{"formula": "Au4Ba3La", "sg": "P4/mmm", "case": "La_Ba^× (8-fold site), 32-atom cell, μ_i = μ_i(pure element)", "xc": "vdW-DF", "remark": "doubtful: it includes the strain energy of another functional's geometry", "formation energy [eV]": 0.23}
{"formula": "SnGe3Si", "sg": "Cm", "case": "neutral Ge-on-Si antisite (site 2 of 2), 30-atom cell, from the pure elements", "xc": "PBEsol", "remark": "doubtful: it relaxed to a cell whose proportions differ from the given one's by over 8%", "formation energy [eV]": -0.12}
{"formula": "BeHSbSr", "sg": "P3m1", "case": "V_Sr^×, 72-atom cell, μ_i = μ_i(pure element)", "xc": "r2SCAN", "remark": "doubtful", "formation energy [eV]": 5.11}
{"formula": "Al4NiPt4Ru3", "sg": "Cm", "case": "V_Al^× (next to 3 Al, 4 Pt and 3 Ru), 36-atom cell, μ_i = μ_i(pure element)", "xc": "rMS-RPBEl", "remark": "doubtful: it includes the strain energy of another functional's geometry", "formation energy [eV]": 1.48}
{"formula": "IrMo3PtRu", "sg": "Amm2", "case": "Mo_Ir^× (site 1 of 2), 36-atom cell, μ_i = μ_i(pure element)", "xc": "r2SCAN", "formation energy [eV]": 0.79}
{"formula": "Se8TaW3", "sg": "Imm2", "case": "Ta_W^× (site 2 of 2), 24-atom cell, μ_i = μ_i(pure element)", "xc": "rVV10", "formation energy [eV]": -0.75}
{"formula": "BaCa3Pd8", "sg": "P3m1", "case": "V_Pd^× (site 1 of 4), 36-atom cell, μ_i = μ_i(pure element)", "xc": "PET-OMAD-S (machine-learned potential)", "formation energy [eV]": 1.46}
{"formula": "Nb2Ni2GeSi", "sg": "P4mm", "case": "neutral Nb vacancy (next to 1 Ge, 4 Nb, 4 Ni and 4 Si), 24-atom cell, from the pure elements", "xc": "SCAN+rVV10", "remark": "doubtful: it includes the strain energy of another functional's geometry", "formation energy [eV]": 3.47}